DFT-r2SCAN predicts that BiSbGe2O7 (No. 5) (remark: doubtful: the cell and its end members may not have kept one structure) has an alloy formation enthalpy from the C2/m parent compounds Bi2Ge2O7 and Sb2Ge2O7 of -3.328 meV per atom.